Simulation summary

formula; space group; system; theory; remark; result
α-Al2O3; -; H_i-Zr_Al associate, charge +1, spin 1/2, about C1 symmetry, nucleus: Al with 6 O at 1.88 to 1.94 Å and 1 H at 1.95 Å, 1.95 Å from the atom with the most spin; PBEsol on HSE06 geometries; this charge is never the stable one; "²⁷Al C_Q 1.18 MHz; spin density integrated over the atom's Voronoi cell -0.001 electrons"
O/Ta(110) with 1.1 O atoms nm⁻² adsorbed on the originally clean surface; -; reaction 1/2 O2(g) → O(surface), 0.92 nm² cell; rev-vdW-DF2//r2SCAN+rVV10; r2SCAN+rVV10 missed its lab check; mean energy change of the reaction on going from zero to this coverage -5.03 eV
one additional Cl atom incorporated in an amorphous W36Si14N50 matrix; -; in one cell, at the highest saddle of the easiest endless path, with nearby atoms N 2.33, W 2.34, N 2.48, W 2.77, W 2.88 Å away; DFT (r2SCAN); "a learned potential made the glass; no mode is imaginary here, as the unstable one also moves the host"; "Cl vib. freq. (lowest of 3, fixed host) 181 cm-1; frequency of the second-lowest of the three chlorine vibrational modes with the host held fixed 259 cm-1; Cl vib. freq. (highest of 3, fixed host) 390 cm-1"
polar orthorhombic (Pca21) Hf0.5Zr0.5O2 with Sc on 3.12% of the cation sites and F on 1.56% of the anion sites; -; stress-free, one quasi-random Zr16Hf15ScO63F cell, single domain, axis 1 the long one and 3 along the polarization as counted from fluorite; r2SCAN+rVV10; not checked against measurements; "stiffness coefficient C44 92 GPa; stiffness coefficient C55 94 GPa; stiffness coefficient C66 132 GPa"
a-Y2Si2O7; -; one H2O molecule, at one cell's lowest site, centred 2.49 Å from the nearest atom of the undisturbed glass, closest contact H to O 1.58 Å; r2SCAN+rVV10; "not checked against measurements; a learned potential made the glass; for the intact gas, which may also react with the glass"; "solution energy (relative to the free gas, negative if bound) -1.74 eV; ΔZPE of dissolution 0.13 eV"
α-cristobalite SiO2(101) surface with 4.9 NH2 groups per nm²; -; etch step (*O)3SiF + HF(g) + HF(g) → (*O)2SiF2 + *OH + HF(g) (HF breaking the Si-O back bond, with a second HF as the proton's relay), 1.63 nm² cell; r2SCAN+rVV10; the surface is metastable, as it has a lower form; "bond length d_Si–F in the product for the bond formed in the reaction 1.58 Å; bond length d_O–H in the product for the bond formed in the reaction 0.97 Å"
Si–O scission in Si(OH)3-OH(aq) by F⁻(aq); -; no further explicit waters, etchant at 1 mol/L, associative path; DLPNO-CCSD(T)/CBS//B3LYP-D4 plus ωB97M-V/SMD solvation; "this method missed its lab check; with so few waters the barrier may be far off"; "Gibbs energy of activation at 25 °C taken as the largest increase from the reactants or any preceding minimum 62.3 kJ mol⁻¹; log10 of the Eyring rate constant per bond (s⁻¹) at 25 °C and 1 M etchant 1.9"
gaseous In2(tmeda)(Me)6; -; from the crystal with space group P21/c, 2 formula units per primitive cell, hypothetical packing copied from the Ga analogue; rev-vdW-DF2; -; lowest normal-mode frequency (harmonic) 8 cm-1
an O vacancy near the interface of amorphous SiO2 on monolayer MoS2; -; 6.5 Å into the amorphous SiO2 from interface 2, at a site bonded to 2 Si; TASK; "one site in one model; shallow levels aren't counted"; charge state stable throughout the bandgap of single-layer MoS2 0.00 e
TiN(100) with O in subsurface interstitial sites; -; 1.4 O atoms/nm², most stable site up to 2.15 Å deep; rev-vdW-DF2; "this method missed its lab check on pure metals; a host atom moved far off its site"; "ΔE_abs of O vs. gas-phase H2O − H2 (negative = exothermic) 2.69 eV; E_rel with respect to O_ads 3.21 eV"
amorphous phase of In-Ga-Zn-O with 1:4:1 cation stoichiometry; -; O vacancy (charge 0); DFT (r2SCAN); "not checked against measurements; a learned potential made the glass; with the core hole its sign may differ; some sites may ionize in a larger cell; some sites include a lasting rearrangement of the glass"; "initial-state O 1s binding energy shift (averaged over O atoms within 4 Å of the defect, relative to the same atoms in the defect-free structure, mean of 32 sites) 0.03 eV; initial-state O 1s binding energy shift (averaged over O atoms within 4 Å of the defect, relative to the same atoms in the defect-free structure, minimum of 32 sites) -0.15 eV; ΔBE(O 1s) (initial state, with defect minus without for the same atoms, mean over O at r ≤ 4 Å from the defect, max over 32 sites) 0.45 eV; 1σ spread of the initial-state O 1s core-level shift over 32 defect sites, each averaged over all O within 4 Å of the defect, referenced to the same atoms without the defect 0.11 eV"
a-InGaZnO4 terminated by OH at an areal density of 6.9 nm⁻²; -; "band of the umbrella of SiH3 bonded to O (mixed with the antisymmetric deformation of SiH3 bonded to O; one mode per cell) at the reacting site after the step O-H* + SiH3(NiPr2) → O-SiH3* + HNiPr2, 1.2 nm² cell"; rev-vdW-DF2; "not checked against measurements; one small patch, and a learned potential made the glass; the product may have lower forms"; infrared intensity I_⊥ (per cell, field perpendicular to the surface plane) 23 km/mol
clean (100) surface of copper; -; Cl atom (bonded to Mo) of intact adsorbed MoO2Cl2, coverage 0.99 per nm²; r2SCAN on r2SCAN+rVV10 geometries; "at best metastable, as a reacted form is lower; a charge-transfer final state, so the main line may lie higher"; "q_Bader(Cl) with the core hole (hole charge included) 0.03 e; adsorbate Bader electron gain in the core-hole state (overstates charge transfer) 0.78"
atomic Si adsorbed on Si-terminated IrSi(011) (axes b < a < c) precovered with 7.6 Si per nm²; -; 1.57 nm² cell; r2SCAN+rVV10//rev-vdW-DF2; the same calculation in rev-vdW-DF2 missed its lab check on clean surfaces; "formation energy referenced to gas-phase SiH4 and H2 -0.51 eV; ΔE_ads relative to the clean surface (positive = weaker adsorption) 0.16 eV"
a-Si3N4 surface (4.3 NH2 nm⁻², 4.3 NH nm⁻²); -; band of the symmetric N-H stretch of NH2 bonded to Si (2 modes per cell) at the reacting site before the step N-H* + SiMe3(NMe2) → N-SiMe3* + HNMe2, 1.2 nm² cell; r2SCAN+rVV10; "such values missed their lab check in r2SCAN+rVV10; one small patch, and a learned potential made the glass"; "lowest harmonic normal-mode frequency within the band 3476 cm-1; upper end of the band's harmonic frequency range 3501 cm-1"
molybdenum sulfide (MoS2); -; recoiling Mo atom, 2H polytype, bonded to 6 S, 150-atom cell at 0 K, at r2SCAN+rVV10's lattice, kicked about 3° off [10-10], 65° from pointing at a bonded neighbour, on a line that passes 1.4 Å from the Mo atom 2.8 Å ahead, one trajectory after a recoil of 51.4 eV; r2SCAN molecular dynamics; -; "PKA displacement at t = 69.03 fs 3.87 Å; PKA displacement at t = 103.77 fs 4.01 Å; PKA displacement at t = 150.85 fs 3.90 Å; PKA displacement at t = 228.98 fs 3.12 Å; PKA displacement at t = 340.24 fs 3.71 Å; PKA displacement at t = 509.25 fs 3.19 Å"
short-circuited Pt/o-Hf0.5Zr0.5O2/Pt heterostructure (polar Pca2_1 phase, all layers (111)-oriented); -; 6 cation planes thick, ordered alloy, fcc Pt strained to fit the film, abrupt single-domain model, polarization counted from cubic fluorite, with Nb in place of all the outermost cations and 1/2 O added for each outermost cation at its top interface, polarized away from the top interface, at the interface that the polarization points toward; r2SCAN+rVV10; "not checked against measurements; an electrode reconstructed"; "interfacial Zr–Pt contact density (Zr in the film, Pt in the electrode) 13.3 per nm²; closest Zr(film)···Pt(electrode) contact 2.87 Å; average Zr(film)–Pt(electrode) bond length 3.24 Å"
tetragonal magnesium zinc selenide (MgZnSe2); No. 115; Zr_Zn center, an ordered alloy, with the pure elements as reservoirs; rev-vdW-DF2 with HSE06 band edges; not checked against measurements; "energy of defect formation with the Fermi level at the gap centre -0.02 eV; preferred defect charge q with the electron chemical potential at mid-gap 2 e"
the sublimation 2 HgI2(s) → Hg2I4(g); -; layered structure, space group P42/nmc, 8 formula units per primitive cell; rev-vdW-DF2; this method missed its lab check on differences between like compounds; ZPE(gas) − ZPE(crystal) -1.3 kJ mol⁻¹
bare amorphous HfO2; -; etch step SF4(g) → 2 F (each on 1 Hf) + SF2 (on 1 O), with the surface's O-Hf formed, and Hf-O and Hf-O parted (SF4 breaking its S-F bond), 1.19 nm² cell; RPBE//r2SCAN+rVV10; "not checked against measurements; one patch of a glass that a learned potential made"; reaction energy from the separated reactants to the product -2.92 eV
fluorine-terminated m-ZrO2(-111) with a F surface density of 18.0 nm⁻²; -; "reaction Zr(OH)2* + F* + H2O(g) → Zr(OH)3* + HF(g) at a top Zr atom (originally bonded to 6 F; already out on the surface, 6.4 Å from its lattice site), in a rebuilt form of the surface, 1.33 nm² cell"; rev-vdW-DF2//r2SCAN+rVV10; "not checked against measurements; a state may be metastable; includes a rearrangement of the surface; the surface has many rebuilt forms, and lower ones may exist; the surface is metastable, as it has a lower form"; ΔE_uptake of the ligand 0.31 eV
magnesium oxide (MgO); -; Pd_Mg center, charge +1, spin 1/2, about D4h symmetry, nucleus: Mg with 6 O at 2.05 to 2.11 Å, 4.26 Å from the atom with the most spin, mean of 2 alike; hybrid DFT (HSE06); the isotropic part lacks core polarization; "²⁵Mg isotropic hyperfine coupling constant -3.64 MHz; ²⁵Mg axial hyperfine parameter b (A∥ = a + 2b) -0.53 MHz"
rhombohedral Bi2Te3; R-3m; Er on Bi's site; r2SCAN+rVV10 with HSE06 band edges; this method missed its lab check; sole stable charge state 0.00 e
CH3C(O)CHC(CH2)O* dissociation into CH2C(O)CHC(CH2)O* + H* on ScSi(010) (Sc/Si termination, c < a < b setting); -; -; optB88-vdW//rev-vdW-DF2; the same calculation in rev-vdW-DF2 missed its lab check; E_TS − E_IS, with the adsorbed reactant as initial state 0.80 eV
Ru(0001), with a full layer of H in fcc hollows; -; "C atom (in C8H21HfO4; bonded to 3 H and C; C-C 1.52 Å; one of 3 alike) of reacted Hf(OEt)4 (turned into C8H21HfO4 (with H from the slab, on Ru)), coverage 0.63 per nm²"; PBEsol ΔSCF on r2SCAN+rVV10 geometries; "its lab check passed, but had no case like this; other products may be lower"; C 1s binding energy (referenced to the Fermi level, calibrated to one measured line) 284.53 eV
amorphous Ga-Zn-O with Ga:Zn = 2:1; -; "O atom (bonded to 1 Ga and 3 Zn; 3.76 Å from the defect) at interstitial H (charge +1; as a hydroxyl; nearest metals Ga at 2.3 Å, Zn at 2.6 Å, Zn at 2.6 Å, Ga at 3.1 Å and Zn at 3.1 Å)"; LAK on r2SCAN geometries; "such values missed their lab check; a learned potential made the glass"; NQCC C_Q for ¹⁷O 3.69 MHz
cubic Y2O3; No. 206; Si_Y center, charge +2, spin 1/2, on the Y site with 6 O at a mean 2.28 Å, about C1 symmetry, nucleus: Y with 6 O at 2.21 to 2.53 Å, 2.34 Å from the atom with the most spin; DD-PBE0 on HSE06 geometries; the isotropic part lacks core polarization; "⁸⁹Y Fermi contact coupling a_iso 5.48 MHz; axial component b of the ⁸⁹Y hyperfine tensor (where A∥ = a + 2b) 0.15 MHz"
m-ZrO2; -; H_i-Nb_Zr associate, charge -1, spin 1/2, about C1 symmetry; r2SCAN on HSE06 geometries; -; "summed spin population Σρ(H) -0.01 electrons; summed spin population Σρ(Nb) 0.75 electrons; summed spin population Σρ(O) 0.18 electrons; summed spin population Σρ(Zr) 0.07 electrons"
gaseous CuCp(CO); -; name: carbonyl(cyclopentadienyl)copper; G0W0@ωB97X-D3(BJ)//ωB97X-D3(BJ); not checked against measurements; "vertical ionization energy from occupied level 13 (counted from the HOMO, degenerate levels as one) 22.2 eV; vertical ionization energy from occupied level 14 (counted from the HOMO, degenerate levels as one) 26.7 eV; vertical ionization energy from occupied level 15 (counted from the HOMO, degenerate levels as one) 35.7 eV"
gallium arsenide (GaAs); -; Zr_Ga center, charge 0, spin 1/2, about D2 symmetry, nucleus: Zr with 4 As at 2.61 Å, part of the defect and with the most spin; r2SCAN on HSE06 geometries; another electronic state than HSE06's; spin density integrated over the atom's Voronoi cell 0.700 electrons
amorphous-Al2O3/β-Ga2O3(-201) stack; -; "O atom (bonded to 1 Al at 1.99 Å and 3 Ga at 2.02 to 2.06 Å; 2.6 Å from the defect's centre; 1.2 Å into the β-Ga2O3 from the interface) at an O vacancy (charge 0; 3.1 Å into the β-Ga2O3 from the interface) in a stack"; hybrid DFT (HSE06); "one small model of the interface; the glass has partly ordered"; oxygen partial atomic charge (IAO scheme, ground state) -0.76 e
single Al adatom at a close-packed step on the Au(100) surface; -; -; RPBE; a lower site may have been missed; energy change on moving from the terrace to the foot of the step -0.038 eV